{"formula": "Si dangling-bond site backed by three C and substituted with N, near the SiO₂/4H-SiC(112̄0) interface", "case": "d = 0.8 Å into 4H-SiC from interface 2", "xc": "DFT-HSE06", "remark": "one site in one model; shallow levels aren't counted", "stable charge with the Fermi level at the VBM of 4H-SiC [e]": 1, "stable charge with the Fermi level at the CBM of 4H-SiC [e]": 0.00}
{"formula": "a C vacancy near the interface of Al2O3 on 4H-SiC(0001)", "case": "1.4 Å into the 4H-SiC from interface 1, the Si face, (0001), of 4H-SiC against Al2O3, at a site bonded to 4 Si", "xc": "HISS", "remark": "one site in one model; shallow levels aren't counted; the defect moves or rebonds away from this site", "stable charge with the Fermi level at the VBM of 4H-SiC [e]": 4, "stable charge with the Fermi level at the CBM of 4H-SiC [e]": -2}